{"formula": "monoclinic ordered Al₀.₁₂₅In₀.₃₇₅Ga₀.₅Sb", "sg": "Cm", "xc": "r2SCAN", "remark": "doubtful: it includes the strain energy of another functional's geometry", "ΔH_mix relative to InGaSb₂ (Cm) and AlGaSb₂ (Cm) [meV/atom]": 4.382}